Simulation summary

CaCu$_{2}$Sn$_{2}$ (C2/m), (20$\bar{1}$)-oriented surface
functional: r2SCAN meta-GGA
surface energy: 0.92 J/m²

NaRh$_{4}$As$_{12}$ (Im$\bar{3}$), (301)-oriented surface
functional: r²SCAN+rVV10
surface energy: 1.28 J/m²

Ho$_{2}$Pd$_{2}$Pb (P4/mbm), (210)-oriented surface
functional: r2SCAN meta-GGA
surface energy: 1.20 J/m²

Ti$_{4}$Cd$_{2}$O (C2/m), (20$\bar{3}$)-oriented surface
functional: r2SCAN meta-GGA
surface energy: 1.47 J/m²

Nb15PbB16 (Cmm2), (001) surface
functional: r2SCAN meta-GGA
surface energy: 2.07 J/m²

RhSe$_{2}$Cl$_{7}$ (P2$_{1}$/c), (021)-oriented surface
functional: r²SCAN+rVV10
surface energy: 0.14 J/m²

YIn$_{3}$Se$_{6}$ (R3), (0001)-oriented surface
functional: r2SCAN meta-GGA
surface energy: 0.14 J/m²

Cu$_{6}$Al$_{5}$ (Cm), (312)-oriented surface
functional: r2SCAN meta-GGA
surface energy: 1.31 J/m²

AgGeSiP$_{3}$ (Cc), (001)-oriented surface
functional: r2SCAN meta-GGA
surface energy: 0.70 J/m²

Ti$_{8}$GeSi$_{7}$ (P$\bar{1}$), (11$\bar{1}$)-oriented surface
functional: r2SCAN meta-GGA
surface energy: 1.90 J/m²

Ta$_{5}$P$_{6}$ (P6$_{3}$/mcm), (11$\bar{2}$2)-oriented surface
functional: r2SCAN meta-GGA
surface energy: 1.15 J/m²

MoSi2-type Au$_{2}$Al, (213)-oriented surface
functional: r2SCAN meta-GGA
remark: perhaps lowered by a distortion
surface energy: 0.99 J/m²

RuCuBe$_{2}$ (P4/mmm), (001)-oriented surface
functional: r2SCAN meta-GGA
surface energy: 2.55 J/m²

NbXe$_{8}$I$_{7}$F$_{56}$ (I4), (101)-oriented surface
functional: r²SCAN+rVV10
surface energy: 0.14 J/m²

BaIBr (Pnma), (001) surface
functional: r²SCAN+rVV10
surface energy: 0.39 J/m²

Gd$_{24}$InGa$_{7}$O$_{48}$ (Cm), (021)-oriented surface
functional: r2SCAN meta-GGA
surface energy: 1.05 J/m²